First-principles data

[PBEsol+DMFT at 600 K with a fixed double counting] nickeline (NiAs) in P63/mmc: magnetic ions' share of the states at the poorer edge of the gap by DMFT, taken as 0 if there is no gap or a wide band sets it = 0.0 %
[r2SCAN, at 300 K with vibrations] cubic intermetallic Li2NdIn in Fm-3m: volume at 300 K with vibrations by r2SCAN = 21.81 Å³ per atom
[HSE06+D3] rhombohedral MnNbS3 (manganese niobium sulfide) in R32: calculated least direct gap = 0.85 eV, density = 4.38 g/cm³
[r2SCAN] MgIr5B4 in Cmmm: net magnetic moment = 0.00 μB per atom
[r2SCAN+D4] hexagonal MoPo2 in P63/mmc: formation energy = 0.02 eV per atom
[r2SCAN] tetragonal Ag2MgGeS4 in I-42m: electronic permittivity by r2SCAN = 5.78
[PBE] tetragonal CaMnCoGe2 (calcium manganese cobalt germanide) in P4/mmm: density = 5.88 g/cm³, energy above competing phases = 4 meV/atom, cohesive energy = 4.05 eV/atom, states at Fermi level = 0.41 per eV per atom
[r2SCAN] tetragonal intermetallic Ti2NbRh in P4/mmm: net magnetic moment = 0.00 μB per atom
[r2SCAN] hexagonal Ta2V3Ge (tantalum vanadium germanide) in P63/mmc: net magnetic moment = 0.00 μB per atom
[r2SCAN] triclinic Y2Be2O5 (yttrium beryllium oxide) in P-1: volume = 12.5 Å³ per atom
[HSE06] monoclinic CsGaSe2 (cesium gallium selenide) in C2/c: calculated band gap = 3.51 eV
[r2SCAN+U] AgMo3O6(PO4)2 in P21/m: net magnetic moment = 0.00 μB per atom